First-principles data

Q: What does BEEF-vdW on rescaled rev-vdW-DF2 geometries give for atomic fluorine adsorbed on the aluminum-terminated (110) surface of Al3Ti (F coverage 1.4 atoms/nm², lowest-energy site) (remark: the same calculation in rev-vdW-DF2 missed its lab check on pure metals)?
A: The E_ads (F, ref. HF − ½ H2 gas), negative if exothermic is -1.52 eV.

Task: estimate the PBEsol on HSE06 geometries result for In on Ga's site next to Zn on Ga's site in beta-Ga2O3 [C2/m] (charge 0, spin 1/2, on the Ga site with 4 O at a mean 1.84 Å and the Ga site with 6 O at a mean 2.00 Å, about Cs symmetry, nucleus: Zn with 4 O at 1.88 to 2.02 Å, part of the defect, 2.02 Å from the atom with the most spin) (remark: the isotropic part lacks core polarization).
Answer: ⁶⁷Zn Fermi contact parameter a -18.6 MHz and ⁶⁷Zn dipolar hyperfine coupling T (A∥ = a_iso + 2T) 5.27 MHz

Task: estimate the ωB97M-V/SMD//B3LYP-D4 result for Ga-O bond breaking by HCl(aq) in Ga2O3 modeled as a Ga(OH)F(H2O)-OGa(OH)2(H2O) cluster (explicit solvation by 3 extra waters, 1 molar etchant in preassociated form, bond from metal to entering group formed first) (remark: this method missed its lab check; includes the metal's uptake of water; the metal may hold too few waters; forms with a further bridge, which can be much lower, were left out).
Answer: electronic complexation energy (reactant complex minus separated reactants) -135.6 kJ/mol, electronic energy ΔE of the first TS (formation of the gallium-chlorine bond) with the isolated reactants as zero -105.4 kJ/mol, E_el(intermediate) − E_el(separated reactants) with the bond intact and a new non-H2O ligand on the metal -134.7 kJ/mol and ΔE_elec of the Ga–O bond-breaking transition state TS2 vs. separated reactants -104.6 kJ/mol

Q: What does rev-vdW-DF2//r2SCAN+rVV10 give for the etch step (*O)3Si(OH) + HF(g) + HF(g) → (*O)2SiF(OH) + *OH + HF(g) (HF breaking the Si-O back bond, with a second HF as the proton's relay) on amorphous SiO2 surface with 4.1 OH nm⁻² (initial Si site coordination: 4 O at 1.60/1.63/1.64/1.64 Å, A_cell = 1.45 nm²) (remark: not checked against measurements; one patch of a glass that a learned potential made; one site of one small amorphous model; the surface is metastable, as it has a lower form)?
A: The total adsorption energy of both molecules before reaction, negative if bound is -1.20 eV.

Q: What does PBE0-D3(BJ) on r2SCAN+rVV10 geometries give for the reaction Si-N + H2 → Si-H + H-N of one molecule with one Si-N bond in non-crystalline Hf2Si2O5N2 (at one 1.68 Å bond picked as typical, with the attacked Si bonded to 2 O and 2 N, and the leaving N to 2 Si and 1 Hf at angles of 126° and 134° to the bond) (remark: a learned potential made the glass; the attacked bond doesn't fully break; a higher saddle may lie on the way)?
A: The theoretical E_g(Γ) at the transition state is 5.15 eV.

Task: estimate the HSE06 on r2SCAN geometries result for an O atom (bonded to 2 In and 1 Ga; 3.48 Å from the defect) at an O vacancy (charge +2; the missing O was bonded to 3 Ga; nearest metals Ga at 2.2 Å, Ga at 2.2 Å, Ga at 2.8 Å, Ga at 2.9 Å and Ga at 3.5 Å) in indium gallium oxide (amorphous, 1 In per 1 Ga) (remark: such values missed their lab check; a learned potential made the glass).
Answer: ¹⁷O quadrupolar coupling constant C_Q 5.40 MHz

Task: estimate the r2SCAN+rVV10//rev-vdW-DF2 result for the CHCHO* + O* → CHCO* + OH* step on the (100) surface of Ir (remark: not checked against measurements).
Answer: ΔE of reaction with adsorbates at infinite separation -0.16 eV

Q: What does GGA-PBEsol give for V_Y-mediated La_Y diffusion in C-type O3Y2 (path: the lowest for long-range travel, charge -3) (remark: a rival form or path lies close; not checked against measurements)?
A: The lowest principal component of the activation elastic dipole tensor, transition state minus the orientation average of the ground state (positive if the crystal expands) is -11.5 eV, the intermediate principal component of the activation elastic dipole, saddle point minus orientation-averaged ground state (positive if it expands the crystal) is -1.4 eV and the maximum eigenvalue of the elastic dipole difference P_saddle − ⟨P_gs⟩, with ⟨ ⟩ the average over orientations (positive = expansive) is 11.1 eV.

Q: What does RPBE//rev-vdW-DF2 give for the reaction 1/2 [ScCl3]2(g) + SiCl4(g) + 7/2 H2(g) → ScSi(s) + 7 HCl(g) (remark: this method missed its lab check, putting depositions too far uphill)?
A: The electronic energy change of the reaction, ΔE is 6.31 eV, the reaction Gibbs energy at 200 °C with all gaseous species at partial pressures of 1 bar is 4.91 eV, the reaction Gibbs energy at 300 °C with all gaseous species at partial pressures of 1 bar is 4.62 eV and the reaction Gibbs energy at 400 °C with all gaseous species at partial pressures of 1 bar is 4.33 eV.

Q: What does HSE06 on r2SCAN geometries give for an In atom (bonded to 5 O; to 6 O without the defect; 2.66 Å from the defect) at interstitial H (charge +1; as a hydroxyl; nearest metals In at 2.7 Å, In at 2.7 Å, In at 2.9 Å, Zn at 3.1 Å and In at 3.1 Å) in a-In–Ga–Zn–O with cation ratio In:Ga:Zn = 10:1:1 (remark: such values missed their lab check, which had only other elements; a learned potential made the glass)?
A: The ¹¹⁵In C_Q is 249 MHz.

Task: estimate the optB88-vdW//rev-vdW-DF2 result for the reaction WBr5(g) + 5/2 H2(g) → W(s) + 5 HBr(g) (remark: this method missed its lab check, putting depositions too far uphill).
Answer: electronic energy change of the reaction, ΔE 1.30 eV, reaction Gibbs energy at 200 °C with all gaseous species at partial pressures of 1 bar 0.18 eV, reaction Gibbs energy at 300 °C with all gaseous species at partial pressures of 1 bar -0.04 eV and reaction Gibbs energy at 400 °C with all gaseous species at partial pressures of 1 bar -0.25 eV

Task: estimate the r2SCAN+rVV10 result for one Re atom on a free-standing InSe monolayer missing one Se atom from its upper face (at the transition state for crossing the sheet).
Answer: z coordinate relative to the sheet's mid-plane -2.67 Å, Bader charge on the Re atom 0.25 e, atomic moment of rhenium by Hirshfeld analysis 0.42 μB, total magnetic moment 1 μB, nearest-neighbor Re–Se distance 2.21 Å and nearest-neighbor Re–In distance 2.67 Å

Q: What does PBEsol on HSE06 geometries give for the V_La-N_O complex in hexagonal La2O3 [P-3m1] (charge -3, spin 1/2, on the O site with 6 La at a mean 2.73 Å, about C1 symmetry, nucleus: O with 3 La at 2.28 to 2.31 Å, 3.44 Å from the atom with the most spin, mean of 2 alike) (remark: the sign means little, as η is near 1)?
A: The ¹⁷O nuclear quadrupole coupling e²Qq/h is 1.00 MHz.

Q: What does rev-vdW-DF2 give for NH3 adsorbed on Rh(111) precovered with 9.9 CO per nm² (1.01 nm² cell) (remark: this method missed its lab check on clean surfaces)?
A: The energy of adsorption (negative = exothermic) is -1.53 eV and the change in adsorption energy relative to the clean surface (positive = weaker binding) is -0.40 eV.

Q: What does DD-PBE0 on HSE06 geometries give for Sn_Zr in monoclinic O2Zr (charge -1, spin 1/2, about C1 symmetry, nucleus: O with 3 Zr at 2.13 to 2.21 Å and 1 Sn at 2.32 Å, 2.32 Å from the atom with the most spin) (remark: this charge is never the stable one)?
A: The isotropic ¹⁷O hyperfine constant A_iso is -98.4 MHz, the anisotropic ¹⁷O hyperfine coupling constant b (A∥ = a + 2b) is -11.1 MHz, the ¹⁷O nuclear quadrupole coupling e²Qq/h is -1.05 MHz and the spin density integrated over the atom's Voronoi cell is 0.089 electrons.

Task: estimate the HISS result for interstitial H near the interface of amorphous Al2O3 on monolayer MoS2 (0.4 Å into the monolayer MoS2 from interface 2, bonded to 1 O at charge +1, bonded to 1 Al at charge -1) (remark: one site in one model; one charge is only metastable; its depth differs with its charge; the same calculation in HSE06 missed its lab check).
Answer: E(+1/0) − E_v, 1L-MoS2 3.54 eV

Q: What does rev-vdW-DF2 give for SiH3N(CH3)2 adsorbed on Si-terminated MnP-type RhSi(011) (axes b < a < c) precovered with 3.8 CH2CHCH2 per nm² (simulation cell of 1.58 nm² in the surface plane) (remark: this method missed its lab check on clean surfaces; the layer rearranges into a higher form than its reference, and a lower one may exist; an adsorbed state may be short-lived; it may split as it lands; the layer has a lower arrangement that the search missed)?
A: The energy of adsorption (negative = exothermic) is -0.66 eV and the change in adsorption energy relative to the clean surface (positive = weaker binding) is 1.10 eV.

Q: What does r2SCAN-D4/SMD//B3LYP-D4 with 12 explicit outer waters give for the reaction [Ir(H2O)6]³⁺ + C2H4NO2⁻ ⇌ [Ir(C2H4NO2)(H2O)4]²⁺ + 2 H2O in aqueous solution (ligand, in any protonation state: glycinate) (remark: the same calculation in ωB97M-V/SMD missed its lab check; the method's mean absolute error on like measurements is 2.9 log units)?
A: The binding constant expressed as log10 K at 25 °C is 19.0.

Q: What does r2SCAN with a full core hole give for an O atom (neighbours Ga at 1.89 Å (which has 4 O), Zn at 1.96 Å (4 O), Zn at 2.08 Å (5 O), Zn at 2.23 Å (4 O)) in gallium zinc oxide (amorphous, 1 Ga per 5 Zn) (defect-free quenched configuration #3, spectral broadening 1 eV, measured ZnO peak used as the energy calibration standard) (remark: not checked against measurements; a learned potential made the glass)?
A: The O K-edge XANES peak height (absolute cross section, peak 1 of 2) is 1.37 Mb and the peak absorption cross section at the oxygen K edge (2nd peak out of 2) is 0.43 Mb.

Task: estimate the r2SCAN ΔSCF result for Be on Ga's site next to interstitial Li in zinc-blende GaAs [F-43m] (charge 0, atom: As with 1 Be at 2.35 Å, 3 Ga at 2.46 to 2.49 Å and 1 Li at 2.68 Å, 2.3 Å from the defect) (remark: such values missed their lab check; one k-point can split like atoms by about 0.3 eV).
Answer: As 3d core-level shift (CLS) referenced to the ideal bulk crystal -0.09 eV, initial-state contribution to the As 3d core-level shift relative to the perfect crystal -0.12 eV and core-hole screening component of the arsenic 3d XPS chemical shift vs. the defect-free crystal 0.03 eV

Task: estimate the rev-vdW-DF2 with HSE06 band edges result for P_La in rhombohedral perovskite AlLaO3 (atoms exchanged with reservoirs of the pure elements) (remark: not checked against measurements).
Answer: ΔH_f (E_F = E_VBM + E_g/2) 7.46 eV and most stable charge state with the Fermi level at midgap 0.00 e

Q: What does r²SCAN give for S_O in ordered Mg0.5Zn0.5O [Pmc21] (ordered alloy, Wyckoff position 2a, neighbors: 2 Mg + 2 Zn, mean distance 1.98 Å)?
A: The number of unpaired electrons (q = +2) is 0.0, the number of unpaired electrons (q = +1) is 1, the number of unpaired electrons (q = 0) is 0.0 and the m_loc(S), q = +1, PAW-sphere projection is 0.22 μB.

Q: What does r2SCAN with HSE06 band edges give for Ce_Al in ordered Ga0.75Al0.25P [P-43m] (alloy with ordered site occupancies) (remark: not checked against measurements)?
A: The 0–0 transition energy for electron capture starting from charge state +1 is 1.73 eV, the Franck–Condon relaxation energy on electron trapping by the +1 charge state is 0.24 eV, the mean phonon energy ħω for electron capture at q = +1 is 27 meV, the classical barrier for nonradiative electron capture in the +1 charge state is 2.30 eV and the emission bandwidth at 300 K for electron capture by a center of charge +1 is 0.27 eV.

Task: estimate the HSE result for As_Ga near the Al2O3/As-terminated In0.5Ga0.5As(001) interface (5.4 Å from interface 2 on the In0.5Ga0.5As side, lower As-terminated In0.5Ga0.5As (001) abutting Al2O3, 4×As coordination) (remark: one site in one model; one charge is only metastable; not converged with the cell's size; this method missed its lab check).
Answer: ε(0/-2) − E_VBM, In0.5Ga0.5As 0.88 eV, trap level (0/-2) below E_C of In0.5Ga0.5As -0.36 eV, (0/-2) charge transition level above the a-Al2O3 VBM 4.47 eV, (0/-2) charge transition level below the CBM of amorphous Al2O3 0.97 eV, ε(-1/-2) − E_VBM, In0.5Ga0.5As 0.66 eV and trap level (-1/-2) below E_C of In0.5Ga0.5As -0.14 eV